| formula | system | functional | remark | result |
|---|---|---|---|---|
| cation-codoped polar orthorhombic HfO2 containing La (3.12% of cation sites) and P (3.12% of cation sites) | zero external stress, random alloy modelled by one Hf30LaPO64 SQS | r2SCAN+rVV10 | - | unit-cell volume per cation site 33.59 Å3; average polar distortion amplitude per anion, measured from the fluorite positions 0.256 Å |
| monoclinic HfO2 | Ti_Hf-Mg_Hf pair, charge -1, spin 1/2, about C1 symmetry, nucleus: O with 3 Hf at 2.05 to 2.19 Å, 2.61 Å from the atom with the most spin | DD-PBE0 on HSE06 geometries | this charge is never the stable one | isotropic part of the ¹⁷O hyperfine tensor -15.4 MHz; ¹⁷O dipolar hyperfine coupling T (A∥ = a_iso + 2T) -12.4 MHz; atomic spin population (Voronoi partitioning) 0.071 electrons |
| amorphous In-Ga-Zn oxide (In:Ga:Zn = 1:3:6) | O atom (of a hydroxyl; neighbours Zn at 1.94 Å (which has 4 O), Zn at 1.99 Å (5 O), Zn at 2.07 Å (5 O); H at 0.991 Å; 0.99 Å from the defect) at interstitial H (charge +1; as a hydroxyl; nearest metals Zn at 2.3 Å, Zn at 2.4 Å, Zn at 2.5 Å, Ga at 2.8 Å and Zn at 2.8 Å) | r²SCAN | not checked against measurements; a learned potential made the glass; without the cell's charged background, about 0.2 eV higher per unit of positive charge; with the core hole its sign may differ | initial-state O 1s core-level shift (CLS) from the mean O binding energy in the defect-free film 0.97 eV; O 1s binding energy shift without final-state effects, relative to the same atom in the absence of the defect 1.81 eV |
| Ru(0001), with a quarter layer of O in hcp hollows (2×2) | surface Ru atom (bonded to 9 Ru, and to Br and Ti of the adsorbate; 1.2 Å below the adsorbate-free surface's top heavy atom; one of 2 alike) beside reacted TiBr4 (split into Br3Ti (on O and Ru) and Br (on Ru)), coverage 0.99 per nm² | PBEsol ΔSCF on r2SCAN+rVV10 geometries | its lab check passed, but had no case like this; other products may be lower | Ru 3d5/2 core-level binding energy (CLBE, Fermi-level reference, aligned to one measured peak) 279.74 eV; ruthenium 3d5/2 core-electron binding energy shift (ΔCEBE) from the same level in the substrate -0.25 eV |